Task: estimate the r²SCAN molecular dynamics result for the recoil ejection of S from the surface of S-modified Mo(100) (1.3 S nm⁻² added to the bare surface) (individual trajectory of sulfur recoiling perpendicularly outward from the very top of the slab, initial kinetic energy 7.391 eV, 5 S–Mo bonds to the surface, 0 K, 0.79 nm² cell).
Answer: m(S) within the atomic spheres at t = 8.2 fs 0.00 μB, m(S) within the atomic spheres at t = 17.5 fs 0.00 μB, m(S) within the atomic spheres at t = 26.94 fs 0.01 μB, m(S) within the atomic spheres at t = 41.97 fs 0.66 μB, m(S) within the atomic spheres at t = 62.26 fs 0.82 μB and m(S) within the atomic spheres at t = 87.19 fs 0.91 μB